First-principles data

We ran r2SCAN+rVV10 on cubic PdCu₃(100)/tetragonal BaSrTi₂O₆(110) [perovskite (100)] and found that its shortest distance across is 2.04 Å and its interface dipole is 0.620 eV.
We ran r2SCAN+rVV10 on Fddd TiSi2(111) on I4/mmm Ca4Bi2O(001) and found that its shortest distance across is 2.76 Å and its interface dipole is 1.01 eV.
When tetragonal ZrAl₃(001)/cubic BeSe(110) is calculated with r2SCAN+rVV10, the shortest distance across is 2.56 Å and the interface dipole is -0.110 eV.
We ran r2SCAN+rVV10 on hexagonal Mg(10-10)/cubic GaSb(110) and found that its shortest distance across is 2.64 Å and its interface dipole is -0.744 eV.
When cubic TiN(100)/monoclinic MgV₂O₆(201) is calculated with r2SCAN+rVV10, the shortest distance across is 1.83 Å and the interface dipole is -3.12 eV.
When Fm-3m Al(100) on Fm-3m K2Pt(111) is calculated with r2SCAN+rVV10, the shortest distance across is 3.45 Å and the interface dipole is 1.58 eV.
When cubic TiPtGe(110)/cubic Y₃Al₅O₁₂(110) is calculated with r2SCAN+rVV10, the shortest distance across is 1.78 Å.
When AlB2-type YSi₂(10-10)/hexagonal BaAgSb(0001), fit 2 is calculated with r2SCAN+rVV10, the shortest distance across is 3.34 Å and the interface dipole is 3.08 eV.